DFT results

* Ir4Pd (C2/m), (100) surface, 7.9 Å film: GGA-PBE average distance from each atom to its closest neighbor 2.623 Å, height difference between the highest and lowest nuclei in the film 6.812 Å, minimum interatomic distance 2.566 Å
* Hg4TiGeSe8 (C2), neutral Hg vacancy (site 2 of 3), 28-atom cell, from the pure elements: GGA-PBEsol defect formation energy 1.5 eV
* (001) Ni3Bi4 surface (C2/m, #12), 5.4 Å thick layer: r²SCAN+rVV10 workfunction 4.0 eV
* NbMoS4 (P-6m2), neutral O interstitial, under +3% of biaxial strain in the (0001) plane, 24-atom cell: GFN1-xTB (tight binding) (remark: doubtful: it relaxed to a cell whose proportions differ from the given one's by over 8%) DOS near E_F (about ±0.4 eV) 0.462 states/eV per atom
* Bi2Te3, Br substituting for Te (3-fold site) in a sheet, 16.7% Br: WC (remark: doubtful) workfunction 4.2 eV
* α-WB (I41/amd), (110) surface, 4.4 Å film: DFT-LDA average distance from each atom to its closest neighbor 2.022 Å, height difference between the highest and lowest nuclei in the film 2.713 Å, minimum interatomic distance 1.779 Å
* SnGeSi2O8 (C2): GGA-PBE CBM effective mass 0.61 m_e
* P (Cmce), S substituting for P, 1 in 24: PBE+D3(BJ) DOS near E_F (about ±0.4 eV) 0.161 states/eV per atom